In3N2As [No. 119] by PBE => enthalpy of formation 0.16 eV atom⁻¹
lead zirconate titanate 50/50 (Pb2ZrTiO6) [No. 38] by PBE (remark: doubtful: it includes the strain energy of another functional's geometry) => enthalpy of formation -2.34 eV atom⁻¹
Cu2Pb [No. 139] by PBE => enthalpy of formation 0.27 eV atom⁻¹
WScSiGe [No. 26] by PBEsol => enthalpy of formation -0.30 eV atom⁻¹
tin(II) oxide (SnO) [No. 31] by MACE-MPA-0 (machine-learned potential) (remark: doubtful: it includes the strain energy of another functional's geometry) => enthalpy of formation -1.33 eV atom⁻¹; vs expt.: SnO (romarchite, P4/nmm): formation enthalpy -285.8 kJ/mol
InBNAs [No. 160] by PBEsol => enthalpy of formation -0.11 eV atom⁻¹
BiHgO2 [No. 194] by MACE-MPA-0 (machine-learned potential) (remark: doubtful: it includes the strain energy of another functional's geometry) => enthalpy of formation -0.77 eV atom⁻¹
Ti7C2N5 [C2/m], C2/m order with 43% unlike pairs by PBE => enthalpy of formation -1.58 eV atom⁻¹
TiHfPb2O6 [No. 38] by SevenNet-0 (machine-learned potential) => enthalpy of formation -2.47 eV atom⁻¹
AlBiO3 [No. 167] by PBE => enthalpy of formation -2.06 eV atom⁻¹
Hf2FeCuO6 [No. 146] by r2SCAN+rVV10 (remark: doubtful: it includes the strain energy of another functional's geometry) => enthalpy of formation -2.62 eV atom⁻¹
fluorite-type CuAl2 [No. 225] by MACE-MPA-0 (machine-learned potential) => enthalpy of formation -0.18 eV atom⁻¹; vs expt.: CuAl2 (I4/mcm): formation enthalpy -9.75 kcal/mol (298 K)
Ni4AuAgSn4 [Pm] by SevenNet-l3i5 (machine-learned potential) => enthalpy of formation -0.17 eV atom⁻¹
KNbSe3 [R3m] by MACE-MPA-0 (machine-learned potential) => enthalpy of formation -0.80 eV atom⁻¹
WHfN2 [No. 8] by r2SCAN (remark: doubtful: it includes the strain energy of another functional's geometry) => enthalpy of formation -0.96 eV atom⁻¹
zinc-blende copper monoxide by PBEsol (remark: doubtful) => enthalpy of formation -0.41 eV atom⁻¹; vs expt.: CuO (tenorite, C2/c): formation enthalpy -37.6 kcal/mol, or -0.815 eV/atom (298 K)